* LaRhPdSn [#187]: DFT-r2SCAN density of electronic states at ε$_{F}$ 0.51 per eV per atom
* Ba$_{3}$Fe$_{2}$TcO$_{9}$ [#164]: r2SCAN+U density of electronic states at ε$_{F}$ 0.29 per eV per atom
* YMg11Rh [C2/m]: DFT-r2SCAN density of electronic states at ε$_{F}$ 0.56 per eV per atom
* Y$_{5}$Ir$_{3}$ [#130]: DFT-r2SCAN density of electronic states at ε$_{F}$ 0.64 per eV per atom
* Sr$_{2}$PdPt [#225]: DFT-r2SCAN density of electronic states at ε$_{F}$ 0.11 per eV per atom
* AgSbTe2 [R-3m]: r2SCAN+rVV10 density of electronic states at ε$_{F}$ 0.25 per eV per atom
* LiTl4Pa3Se8 [R-3m]: r2SCAN+rVV10 density of electronic states at ε$_{F}$ 0.33 per eV per atom
* MnAu$_{14}$Sb [#38]: DFT-r2SCAN density of electronic states at ε$_{F}$ 0.29 per eV per atom
* Ta$_{6}$Mo [#139]: DFT-r2SCAN density of electronic states at ε$_{F}$ 1.11 per eV per atom
* Sc$_{3}$MgZn [#63]: DFT-r2SCAN density of electronic states at ε$_{F}$ 0.78 per eV per atom
* Au$_{5}$As [#38]: DFT-r2SCAN density of electronic states at ε$_{F}$ 0.25 per eV per atom
* Dy$_{2}$Ni$_{2}$In [#65]: DFT-r2SCAN density of electronic states at ε$_{F}$ 0.53 per eV per atom